Computed values

SevenNet-l3i5 (machine-learned potential) run on BaSrTiSnO6 (F-43m, No. 216) (remark: doubtful: the cell and its end members may not have kept one structure) finished: E_mix (ref. Ba2TiSnO6 and Sr2TiSnO6, both Fm-3m) = 5.082 meV/atom